DFT results

formula  system  theory  remark  result
amorphous Ga-Zn-O with Ga:Zn = 5:1  Ga atom (neighbours O at 1.83, 1.83, 1.89 and 1.92 Å; nearest metal Zn at 2.85 Å; 4.58 Å from the defect) at an O vacancy holding one H (charge 0; as H on metal; the missing O was bonded to 3 Ga; nearest metals Ga at 1.3 Å, Ga at 1.7 Å, Ga at 2.8 Å, Ga at 3.3 Å and Ga at 3.5 Å)  HSE06 on r2SCAN geometries  not checked against measurements; a learned potential made the glass; this method's Ga and In couplings were 30 to 70% too small in two measured radicals; the isotropic part lacks core polarization; this form is never the stable one in HSE06  isotropic ⁶⁹Ga hyperfine interaction A_iso 69.7 MHz; smallest-magnitude principal component of the ⁶⁹Ga HFC tensor 65.7 MHz; intermediate-magnitude principal component of the gallium-69 hyperfine interaction 66.1 MHz; ⁶⁹Ga hyperfine coupling Azz (largest-magnitude principal value) 77.2 MHz
Ga2O3 in the amorphous state  Ga atom (neighbours O at 1.86, 1.86, 1.89 and 1.90 Å; nearest metal Ga at 2.90 Å; 2.35 Å from the defect) at interstitial H (charge 0; as a hydroxyl; nearest metals Ga at 2.4 Å, Ga at 2.6 Å, Ga at 2.6 Å, Ga at 3.2 Å and Ga at 3.2 Å)  r2SCAN meta-GGA  not checked against measurements; a learned potential made the glass; this method's Ga and In couplings were 30 to 70% too small in two measured radicals; the isotropic part lacks core polarization; this form is never the stable one in HSE06  isotropic ⁶⁹Ga hyperfine interaction A_iso 78.0 MHz; smallest-magnitude principal component of the ⁶⁹Ga HFC tensor 75.9 MHz; intermediate-magnitude principal component of the gallium-69 hyperfine interaction 76.7 MHz; ⁶⁹Ga hyperfine coupling Azz (largest-magnitude principal value) 81.5 MHz
amorphous In-Ga-O with In:Ga = 1:5  Ga atom (neighbours O at 1.83, 1.85, 1.86 and 1.93 Å; nearest metal In at 3.00 Å; 4.41 Å from the defect) at an O vacancy holding two H (charge +1; as H2; the missing O was bonded to 3 Ga; nearest metals Ga at 2.2 Å, Ga at 2.2 Å, Ga at 2.5 Å, In at 3.5 Å and Ga at 3.7 Å)  r2SCAN meta-GGA  not checked against measurements; a learned potential made the glass; it may ionize in a larger cell; this method's Ga and In couplings were 30 to 70% too small in two measured radicals; the isotropic part lacks core polarization; this form is never the stable one in HSE06  isotropic ⁶⁹Ga hyperfine interaction A_iso 183 MHz; smallest-magnitude principal component of the ⁶⁹Ga HFC tensor 179 MHz; intermediate-magnitude principal component of the gallium-69 hyperfine interaction 180 MHz; ⁶⁹Ga hyperfine coupling Azz (largest-magnitude principal value) 190 MHz
low-density a-InGaZnO4 (ρ = 5.24 g/cm³)  Ga atom (neighbours O at 1.81, 1.91 and 1.92 Å; nearest metal Zn at 2.75 Å; 1.82 Å from the defect) with the most spin in its sphere at an O vacancy (charge +1; the missing O was bonded to 2 Ga and 1 Zn; nearest metals Ga at 1.8 Å, Ga at 1.8 Å, Zn at 2.1 Å, Zn at 2.9 Å and Zn at 3.6 Å)  r2SCAN meta-GGA  not checked against measurements; a learned potential made the glass; the structure isn't a minimum in HSE06; this method's Ga and In couplings were 30 to 70% too small in two measured radicals; the isotropic part lacks core polarization; this form is never the stable one in HSE06  isotropic ⁶⁹Ga hyperfine interaction A_iso 2490 MHz; smallest-magnitude principal component of the ⁶⁹Ga HFC tensor 2412 MHz; intermediate-magnitude principal component of the gallium-69 hyperfine interaction 2413 MHz; ⁶⁹Ga hyperfine coupling Azz (largest-magnitude principal value) 2644 MHz
amorphous multicomponent oxide with In, Ga and Zn cations in a mole ratio of 1:3:2  metal with the most spin at an O vacancy holding one H (charge 0; with one electron trapped on metals)  HSE06 on r2SCAN geometries  not checked against measurements; a learned potential made the glass; this method's Ga and In couplings were 30 to 70% too small in two measured radicals; the isotropic part lacks core polarization; such forms are almost never the stable ones; some sites may ionize in a larger cell  isotropic ⁶⁹Ga hyperfine coupling (mean over 14 sites where that is Ga) 2094 MHz; isotropic ⁶⁹Ga hyperfine coupling (lowest of 14 sites where that is Ga) 1063 MHz; isotropic ⁶⁹Ga hyperfine coupling (highest of 14 sites where that is Ga) 3691 MHz; scatter (1σ) of the isotropic ⁶⁹Ga hyperfine coupling (over 14 sites where that is Ga) 716 MHz
amorphous Ga-Zn-O with Ga:Zn = 1:1  Ga atom (neighbours O at 1.84, 1.92, 1.98 and 2.12 Å; nearest metal Zn at 2.67 Å; 1.59 Å from the defect) at an O vacancy (charge +1; the missing O was bonded to 1 Ga and 2 Zn; nearest metals Ga at 1.6 Å, Zn at 1.6 Å, Zn at 2.5 Å, Ga at 3.3 Å and Ga at 3.3 Å)  HSE06 on r2SCAN geometries  not checked against measurements; a learned potential made the glass; this method's Ga and In couplings were 30 to 70% too small in two measured radicals; the isotropic part lacks core polarization; this form is never the stable one in HSE06  isotropic ⁶⁹Ga hyperfine interaction A_iso 1345 MHz; smallest-magnitude principal component of the ⁶⁹Ga HFC tensor 1296 MHz; intermediate-magnitude principal component of the gallium-69 hyperfine interaction 1297 MHz; ⁶⁹Ga hyperfine coupling Azz (largest-magnitude principal value) 1442 MHz
amorphous Ga-Zn-O with Ga:Zn = 2:1  Ga atom (neighbours O at 1.85, 1.86, 1.99, 2.02 and 2.05 Å; nearest metal Ga at 2.72 Å; 2.43 Å from the defect) at an O vacancy (charge +1; the missing O was bonded to 2 Ga and 1 Zn; nearest metals Ga at 1.9 Å, Zn at 2.3 Å, Ga at 2.4 Å, Ga at 2.9 Å and Ga at 3.3 Å)  HSE06 on r2SCAN geometries  not checked against measurements; a learned potential made the glass; this method's Ga and In couplings were 30 to 70% too small in two measured radicals; the isotropic part lacks core polarization; this form is never the stable one in HSE06  isotropic ⁶⁹Ga hyperfine interaction A_iso 38.4 MHz; smallest-magnitude principal component of the ⁶⁹Ga HFC tensor 35.3 MHz; intermediate-magnitude principal component of the gallium-69 hyperfine interaction 35.4 MHz; ⁶⁹Ga hyperfine coupling Azz (largest-magnitude principal value) 44.7 MHz